| Crystal | System | Method | Remark | Result |
|---|---|---|---|---|
| bulk GaN (P63mc) in which tin occupies 6.25% of the nitrogen positions (impurity density 2.7×10²¹ cm⁻³) | periodic array of neutral dopants, at the undoped r2SCAN lattice, no spin-orbit coupling | HSE06 on r²SCAN geometries | not checked against measurements | calculated mean energy of the lowest minority-spin impurity band in the gap (above the valence band edge) 1.40 eV; calculated bottom of the lowest minority-spin impurity band in the gap (above the valence band edge) 1.08 eV; calculated top of the lowest minority-spin impurity band in the gap (above the valence band edge) 1.47 eV; filling of the lowest minority-spin impurity band in the gap 100 %; share on Sn of the lowest minority-spin impurity band in the gap 36 %; share on Sn's neighbors of the lowest minority-spin impurity band in the gap 31 % |
| P-3m1 HfS2 doped with 3.1×10^20 cm^-3 As on S sites (1.04% substitution) | bulk layered crystal, periodic array of neutral dopants, at the undoped r2SCAN+rVV10 lattice, no spin-orbit coupling | r²SCAN on r²SCAN+rVV10 geometries | not checked against measurements; the valence band edge is ill-defined | calculated mean energy of the lowest minority-spin impurity band in the gap (above the valence band edge) 0.13 eV; calculated bottom of the lowest minority-spin impurity band in the gap (above the valence band edge) 0.01 eV; calculated top of the lowest minority-spin impurity band in the gap (above the valence band edge) 0.25 eV; filling of the lowest minority-spin impurity band in the gap 100 %; share on As of the lowest minority-spin impurity band in the gap 26 %; share on As's neighbors of the lowest minority-spin impurity band in the gap 16 % |